Calculated properties

With HSE, we obtain for S on the F site (site 4 of 5) in monoclinic NaZr₂VF₁₁ (space group #12) (substitution level 1/22) (remark: doubtful: it includes the strain energy of another functional's geometry) an energy of substitution of 5.25 eV.